loss of one H atom from adsorbed C2H5 to the surface, forming C2H4* and H*, on Si-terminated MoSi2(112) in the tetragonal phase | rev-vdW-DF2 (remark: not checked against measurements) | surface reaction energy ΔE, each adsorbate in its own cell: 0.30 eV